LaYO3(100) deposited on Ag2SeO4(011) was studied in r2SCAN+rVV10, where its work of separation (WoS) equals 1.24 J/m2, its minimum atom–atom distance between film and substrate equals 2.12 angstrom and its interfacial dipole energy equals -0.124 eV.
Ba3In2O6(001) deposited on tetragonal BaTiO3(110) was studied in r2SCAN+rVV10, where its work of separation (WoS) equals 0.745 J/m2, its minimum atom–atom distance between film and substrate equals 2.53 angstrom and its interfacial dipole energy equals -0.976 eV.
Within r2SCAN+rVV10, TiN(001) on Ta2C(0001) (anti-CdI2 structure) is found to have an interfacial cleavage energy of 2.98 J/m2, a W_adh (upper limit 2 × metal surface energy) of 2.98 J/m2, a wetting angle of 47.7 ° and an equilibrium interfacial distance d0 of 2.21 angstrom.
Within r2SCAN+rVV10, CeO2(111) deposited on CaMoO4(112) is found to have a work of separation (WoS) of 1.28 J/m2, a minimum atom–atom distance between film and substrate of 1.90 angstrom and an interfacial dipole energy of -0.840 eV.
NbGe2(10-10) deposited on Ba3MgNb2O9(11-20) was studied in r2SCAN+rVV10 (remark: this method failed a lab check: work of separation), where its work of separation (WoS) equals 1.38 J/m2.
P4/nmm AgLaOS(001) on P4/nmm LaSF(001), fit 2 was studied in r2SCAN+rVV10, where its work of separation (WoS) equals 1.15 J/m2, its minimum atom–atom distance between film and substrate equals 2.66 angstrom and its interfacial dipole energy equals -0.329 eV.
Within r2SCAN+rVV10, HgCdO2(11-1) deposited on SrNb2O6(011) is found to have a work of separation (WoS) of 0.757 J/m2, a minimum atom–atom distance between film and substrate of 2.12 angstrom and an interfacial dipole energy of 0.307 eV.
Within r2SCAN+rVV10, In(101) on TaN-ended Ta2N(11−21) (ε-Fe2N structure) is found to have an interfacial cleavage energy of 2.32 J/m2, a W_adh (upper limit 2 × metal surface energy) of 1.03 J/m2, a wetting angle of 0 ° and an equilibrium interfacial distance d0 of 2.29 angstrom.
Within r2SCAN+rVV10, P63/mmc Re(0001) on Fdd2 PdF4(100) (remark: this method failed a lab check: work of separation) is found to have a work of separation (WoS) of 3.79 J/m2.
SrZn2P2(10-11) deposited on SnO2(100) was studied in r2SCAN+rVV10, where its work of separation (WoS) equals 0.856 J/m2, its minimum atom–atom distance between film and substrate equals 2.09 angstrom and its interfacial dipole energy equals -1.91 eV.
Within r2SCAN+rVV10, Cu(100) deposited on NiF2(100) (remark: this method failed a lab check: work of separation) is found to have a work of separation (WoS) of 0.822 J/m2.
Within r2SCAN+rVV10, Zr(10-11) deposited on CoSi(100) is found to have a work of separation (WoS) of 4.28 J/m2, a minimum atom–atom distance between film and substrate of 2.44 angstrom and a contact potential Vc of -0.778 eV.
TiRu(100) deposited on cubic TaN(100) was studied in r2SCAN+rVV10, where its work of separation (WoS) equals 5.05 J/m2, its minimum atom–atom distance between film and substrate equals 1.98 angstrom and its contact potential Vc equals 0.862 eV.
R-3c NdAlO3(0001) on R-3c Al2O3(01-12) was studied in r2SCAN+rVV10, where its work of separation (WoS) equals 2.00 J/m2, its minimum atom–atom distance between film and substrate equals 1.85 angstrom and its interfacial dipole energy equals -1.57 eV.
Ba2ZnAs2(010) deposited on hexagonal CdS(10-10), coincidence cell 2 was studied in r2SCAN+rVV10, where its work of separation (WoS) equals 0.912 J/m2, its minimum atom–atom distance between film and substrate equals 2.71 angstrom and its interfacial dipole energy equals -2.72 eV.
Fm-3m PaAs(100) on Fm-3m Co(100) was studied in r2SCAN+rVV10, where its work of separation (WoS) equals 2.97 J/m2, its minimum atom–atom distance between film and substrate equals 2.29 angstrom and its contact potential Vc equals -1.01 eV.